Simulation summary

Within r2SCAN+rVV10, a wurtzite GaN(0001) film sandwiched between two Ir(111) electrodes under short-circuit boundary conditions (monodomain ferroelectric 8 cation layers thick, fcc Ir constrained to its in-plane lattice, abrupt interfaces) (remark: not checked against measurements) is found to have a second in-plane principal strain ε2 of the electrode lattice-matched to the film (tension positive) of 1.3 % and a major principal strain imposed on the electrode to fit the film (positive in tension) of 1.3 %.
a shorted capacitor of wurtzite AlN (0001) between Al(111) electrodes (8 cation planes thick, fcc Al strained to fit the film, abrupt single-domain model) was studied in r2SCAN+rVV10 (remark: not checked against measurements), where its second in-plane principal strain ε2 of the electrode lattice-matched to the film (tension positive) equals -2.9 % and its major principal strain imposed on the electrode to fit the film (positive in tension) equals -2.9 %.